First-principles data

[r2SCAN meta-GGA] Bi3Ga2Au4 (C2/m): CIE L* = 89, color coordinate a* = 0.00, CIELAB b* = 0.00, C* (CIELAB color) = 1
[r2SCAN meta-GGA] AuCu2Pt (P4/mmm): CIE L* = 83, color coordinate a* = -1, CIELAB b* = 5, C* (CIELAB color) = 5
[r2SCAN meta-GGA] Ni2MnNb (P4/mmm): CIE L* = 82, color coordinate a* = -1, CIELAB b* = 1, C* (CIELAB color) = 1
[r2SCAN meta-GGA] InAuPtZr (F-43m): CIE L* = 75, color coordinate a* = 0.00, CIELAB b* = 4, C* (CIELAB color) = 4
[r²SCAN+rVV10] Bi4Ti (Ibam): CIE L* = 82, color coordinate a* = 0.00, CIELAB b* = 2, C* (CIELAB color) = 2
[r2SCAN meta-GGA] RhCo2Cr (I-4m2): CIE L* = 84, color coordinate a* = -3, CIELAB b* = 3, C* (CIELAB color) = 4
[r²SCAN+rVV10] Y8SiTe3Se3 (R-3m): CIE L* = 64, color coordinate a* = 5, CIELAB b* = 10, C* (CIELAB color) = 11
[r2SCAN meta-GGA] InAgMg14 (P4/mmm): CIE L* = 96, color coordinate a* = 0.00, CIELAB b* = 0.00, C* (CIELAB color) = 0.00
[r2SCAN meta-GGA] Mg2Pd3Au4 (C2/m): CIE L* = 80, color coordinate a* = 1, CIELAB b* = 6, C* (CIELAB color) = 6
[r2SCAN meta-GGA] Ni2Sc2Ge (Immm): CIE L* = 75, color coordinate a* = 1, CIELAB b* = 0.00, C* (CIELAB color) = 1
[r2SCAN meta-GGA] GaPd14Sc (P4/mmm): CIE L* = 82, color coordinate a* = 2, CIELAB b* = 2, C* (CIELAB color) = 3
[r2SCAN meta-GGA] Al2Rh2La (I4/mmm): CIE L* = 79, color coordinate a* = 0.00, CIELAB b* = -2, C* (CIELAB color) = 2